amorphous Si3N4 with 4.3 NH2 and 4.3 NH per 100 Å² of surface, reaction N-H* + HfCp2Me2 → N-Hf(C5H5)2Me* + CH4 (HfCp2Me2 = bis(cyclopentadienyl)dimethylhafnium), simulation cell cross-section 1.16 nm² / r2SCAN+rVV10 (remark: its edge-sharing tetrahedra may be unusually reactive; one patch of a glass that a learned potential made; the slab has a lower form) / length of the new Hf-N bond in the product 2.07 Å